Calculated properties

* FePt3Pd8 (space group P2/m): PBEsol mean distance from the Pd site to its 12 nearest neighbours 2.737 Å